First-principles data

formula; symmetry; case; theory; remark; result
gaseous SiHEt3; -; name: triethylsilane; binary-encounter-Bethe (BEB) theory on Hartree-Fock orbitals with an ωB97M-V threshold; not checked against measurements; "k_iz (Maxwellian, T_e = 2 eV) 4e-16 m³/s; k_iz (Maxwellian, T_e = 3 eV) 3.5e-15 m³/s; k_iz (Maxwellian, T_e = 5 eV) 2.5e-14 m³/s; k_iz (Maxwellian, T_e = 10 eV) 1.4e-13 m³/s"
monoclinic HfO2; P21/c; Cu on Hf's site; r2SCAN; -; "Bader charge of the Cu atom in charge state +3 1.33 e; Bader charge of the Cu atom in charge state +2 1.37 e; Bader charge of the Cu atom in charge state +1 1.33 e; Bader charge of the Cu atom in charge state -2 1.21 e; Bader charge of the Cu atom in charge state -3 0.77 e"
gas-phase dissociation CH2NMe2⁺ → MeN=CH2⁺ + CH3; -; parent molecule: dimethylaminomethyl radical; ωB97M-V//ωB97X-D3(BJ); not checked against measurements; 0 K dissociation energy 4.35 eV
amorphous In-Ga-Zn-O (In:Ga:Zn = 1:3:6); -; "O atom (bonded to 1 Ga and 3 Zn; 3.23 Å from the defect) at an O vacancy (charge +2; the missing O was bonded to 1 Ga and 3 Zn; nearest metals Zn at 2.2 Å, Ga at 2.5 Å, Zn at 2.6 Å, Zn at 2.7 Å and Zn at 3.4 Å)"; r2SCAN; "such values missed their lab check; a learned potential made the glass"; "NQCC C_Q for ¹⁷O -3.33 MHz; asymmetry parameter η of the electric field gradient tensor 0.65"
AlBr adsorbed on Al-terminated Al3Ta(110); -; -; r2SCAN+rVV10//rev-vdW-DF2; "the same calculation in rev-vdW-DF2 missed its lab check; the surface itself rearranges; some starts fell apart, so it may be short-lived"; "ΔE_ads (negative for stable adsorption) -1.87 eV; formation energy w.r.t. Al(s) + HBr(g) + H₂(g) -1.13 eV"
polar orthorhombic (Pca21) Hf0.5Zr0.5O2 with Ga on 6.25% of the cation sites and compensating vacancies on 1.56% of the O sites; -; (001) film at +2% biaxial strain, one quasi-random Hf15Zr15Ga2O63 cell, uniform polarization reversal with oxygen crossing the cation planes, through Pbcm; r2SCAN; "the same calculation in r2SCAN+rVV10 missed its lab check; real films switch at far lower fields"; "intrinsic switching field from the maximum slope of the energy path, forward 18.5 MV/cm; intrinsic E_c from the steepest slope of the path (backward) 16.8 MV/cm"
gas-phase dissociative ionization e⁻ + FeCp → Fe + Cp⁺ + 2 e⁻; -; -; ωB97M-V//ωB97X-D3(BJ); "not checked against measurements; unsure, as CCSD(T) disagrees; a ground state's spin is unsure"; thermochemical onset at 0 K 10.66 eV
Ru substituting for Ni at the Σ3 (112)[1-10] symmetric tilt grain boundary in CsCl-type NiAl; -; substituting for Ni 2.4 Å from the boundary plane, one solute atom per 0.80 nm²; r2SCAN; not checked against measurements; segregation energy from substitutional solution in the NiAl bulk (negative when the solute is bound) -0.09 eV